Task: estimate the r2SCAN+rVV10 result for an AgMg₂InSe₄(001) slab (space group Cm) (terminated by Mg over Se, from the bulk band edges).
Answer: ionization potential 4.93 eV